Q: What does DFT-r2SCAN give for H at an interstitial site in amorphous In-Ga-Zn oxide (In:Ga:Zn = 1:4:1 at. ratio) (174-atom cell, configuration 8) (remark: a learned potential made the glass; the activation energy is too high, to judge by measurements)?
A: The macroscopic migration barrier, highest saddle on the easiest long-range path minus deepest-site energy, q = +1 is 1.56 eV.

Q: What does HSE06 (relaxed in HSE06) give for H at an interstitial site in amorphous In-Ga-Zn oxide (In:Ga:Zn = 2:3:1 at. ratio) (174-atom cell, configuration 7) (remark: a learned potential made the glass; the activation energy is too high, to judge by measurements)?
A: The macroscopic migration barrier, highest saddle on the easiest long-range path minus deepest-site energy, q = +1 is 1.44 eV.